Computed values

Crystal & Symmetry & Functional & Remark & Highest zone-center phonon [cm-1] \\
\hline
monoclinic Rb2(NH3)2C2 & C2/m, monoclinic & r²SCAN & without LO-TO splitting & 3310 \\